First-principles data

Ca8Pd2In (space group C2/m) | DFT (r2SCAN) | colour CIELAB (L*) 82 | colour CIELAB (a*) -1 | colour CIELAB (b*) 9 | colour CIELAB (C*) 9
AgBi4Te7 (space group P-3m1) | r2SCAN+rVV10 | reflectance (450 nm) 69 % | reflectance (550 nm) 63 % | reflectance (633 nm) 63 % | reflectance (650 nm) 62 %